Computed values

Formula; Space group; System; Method; Remark; Result
Mg5Pt2; C2/c; (001) surface, 7.5 Å film; r²SCAN+D3(BJ)+SOC; -; mean density of states in a window of roughly ±0.2 eV centred on EF 0.374 states/eV per atom
MgScNi; -; (001) film, about 8 Å thick (on the ordered crystal's own axes), with Cd for the outermost Mg; GGA-PBEsol; -; "mean nearest-neighbour (NN) spacing 2.542 Å; thickness d from the bottommost to the topmost atom 5.690 Å; first-neighbor distance from a substitutional site to the film's host atoms 2.660 Å"
CoRuMgGe(110) surface; F-43m; 10.4 Å film; r²SCAN; -; mean density of states in a window of roughly ±0.2 eV centred on EF 0.714 states/eV per atom
NiFr2H2F2; Fmmm; -; HSE06; doubtful; hole eff. mass (directional harmonic avg.) 8.983 mₑ